- Li5Tl2 (R-3m, No. 166): r2SCAN mean Bader charge (Li) 0.85 e, mean Bader charge (Tl) -2.12 e
- Eu3InP3 (Pnma): r2SCAN+rVV10 mean Bader charge (Eu) 1.35 e, mean Bader charge (In) 0.66 e, mean Bader charge (P) -1.57 e
- MoPd5Pt2 (Pbam): r2SCAN mean Bader charge (Mo) 1.21 e, mean Bader charge (Pd) -0.07 e, mean Bader charge (Pt) -0.43 e
- Cs4K3NaBr8 (R-3m, No. 166): r2SCAN+rVV10 mean Bader charge (Cs) 0.83 e, mean Bader charge (K) 0.84 e, mean Bader charge (Na) 0.89 e, mean Bader charge (Br) -0.84 e
- MnP2S6 (C2): r2SCAN+rVV10 mean Bader charge (Mn) 1.33 e, mean Bader charge (P) 1.25 e, mean Bader charge (S) -0.64 e
- Mg2Co3Si (R-3m, No. 166): r2SCAN mean Bader charge (Mg) 1.59 e, mean Bader charge (Co) -0.84 e, mean Bader charge (Si) -0.68 e
- NaAg2Br3 (I4/mmm): r2SCAN+rVV10 mean Bader charge (Na) 0.87 e, mean Bader charge (Ag) 0.52 e, mean Bader charge (Br) -0.64 e
- CrMn3N (Pmn21): r2SCAN mean Bader charge (Cr) 0.39 e, mean Bader charge (Mn) 0.42 e, mean Bader charge (N) -1.64 e
- Ba4Ag3Au (Pmm2, No. 25): r2SCAN mean Bader charge (Ba) 1.13 e, mean Bader charge (Ag) -1.06 e, mean Bader charge (Au) -1.34 e
- Sr2MgAu3Ga4 (P-4m2, No. 115): r2SCAN mean Bader charge (Sr) 1.41 e, mean Bader charge (Mg) 1.46 e, mean Bader charge (Au) -1.29 e, mean Bader charge (Ga) -0.10 e
- Sr2Pd6As (C2/m, No. 12): r2SCAN mean Bader charge (Sr) 1.36 e, mean Bader charge (Pd) -0.43 e, mean Bader charge (As) -0.14 e
- CrSe3 (P2_1/c, No. 14): r2SCAN+rVV10 mean Bader charge (Cr) 1.22 e, mean Bader charge (Se) -0.41 e
- Ba4BiS2 (Cmcm, No. 63): r2SCAN+rVV10 mean Bader charge (Ba) 1.26 e, mean Bader charge (Bi) -1.85 e, mean Bader charge (S) -1.50 e
- Zr3Zn3Al2 (Cmcm): r2SCAN mean Bader charge (Zr) 1.29 e, mean Bader charge (Zn) -1.60 e, mean Bader charge (Al) 0.46 e
- CsMgPuF6 (Imma, No. 74): r2SCAN+U mean Bader charge (Cs) 0.93 e, mean Bader charge (Mg) 1.79 e, mean Bader charge (Pu) 2.33 e, mean Bader charge (F) -0.84 e
- C28H22N4O2 (P-1, No. 2): r2SCAN+rVV10 mean Bader charge (C) 0.12 e, mean Bader charge (H) 0.10 e, mean Bader charge (O) -1.23 e, mean Bader charge (N) -0.81 e
- YRh4Ga6 (P-6m2): r2SCAN mean Bader charge (Y) 1.78 e, mean Bader charge (Rh) -1.02 e, mean Bader charge (Ga) 0.38 e
- zinc-blende beryllium monosulfide (F-43m, No. 216): r2SCAN mean Bader charge (Be) 1.67 e, mean Bader charge (S) -1.67 e
- KAg2SnF8 (P2/m, No. 10): r2SCAN mean Bader charge (K) 0.90 e, mean Bader charge (Ag) 1.05 e, mean Bader charge (Sn) 2.83 e, mean Bader charge (F) -0.73 e
- ordered Cs2Ga2.5Al0.5 (C2, No. 5): r2SCAN mean Bader charge (Cs) 0.70 e, mean Bader charge (Ga) -0.74 e, mean Bader charge (Al) 0.91 e
- Sr2MgPd4Bi3 (P-4m2, No. 115): r2SCAN+rVV10 mean Bader charge (Sr) 1.41 e, mean Bader charge (Mg) 1.47 e, mean Bader charge (Pd) -0.93 e, mean Bader charge (Bi) -0.19 e
- K2CdBiH (P21/m): r2SCAN+rVV10 mean Bader charge (K) 0.76 e, mean Bader charge (Cd) 0.23 e, mean Bader charge (Bi) -1.16 e, mean Bader charge (H) -0.58 e
- quadruple perovskite Cu3Mn4ThO12: r2SCAN+U mean Bader charge (Cu) 1.20 e, mean Bader charge (Mn) 1.92 e, mean Bader charge (Th) 2.75 e, mean Bader charge (O) -1.17 e
- Ti4InPN2 (P-6m2, No. 187): r2SCAN mean Bader charge (Ti) 1.52 e, mean Bader charge (In) -0.87 e, mean Bader charge (P) -1.38 e, mean Bader charge (N) -1.91 e
- HfFe4Ni15 (P4/mmm): r2SCAN mean Bader charge (Hf) 1.58 e, mean Bader charge (Fe) 0.53 e, mean Bader charge (Ni) -0.25 e
- La6RuIr2 (P2_1/c, No. 14): r2SCAN mean Bader charge (La) 0.99 e, mean Bader charge (Ru) -1.75 e, mean Bader charge (Ir) -2.10 e
- Mg2Co2In (Immm): r2SCAN mean Bader charge (Mg) 1.54 e, mean Bader charge (Co) -1.23 e, mean Bader charge (In) -0.62 e
- Rb5InPb8 (R-3m, No. 166): r2SCAN mean Bader charge (Rb) 0.73 e, mean Bader charge (In) -0.05 e, mean Bader charge (Pb) -0.45 e
- Ca3LaY2Te6 (C2/m, No. 12): r2SCAN+rVV10 mean Bader charge (Ca) 1.42 e, mean Bader charge (La) 1.51 e, mean Bader charge (Y) 1.70 e, mean Bader charge (Te) -1.53 e
- Pb2InGaS5 (Cmc2_1, No. 36): r2SCAN mean Bader charge (Pb) 1.11 e, mean Bader charge (In) 1.43 e, mean Bader charge (Ga) 1.30 e, mean Bader charge (S) -0.99 e
- Ba4YSn3O12 (Im-3m, No. 229): r2SCAN mean Bader charge (Ba) 1.59 e, mean Bader charge (Y) 2.21 e, mean Bader charge (Sn) 2.56 e, mean Bader charge (O) -1.35 e
- Rb2FeI4 (P2_1, No. 4): r2SCAN+U+rVV10 mean Bader charge (Rb) 0.84 e, mean Bader charge (Fe) 1.01 e, mean Bader charge (I) -0.67 e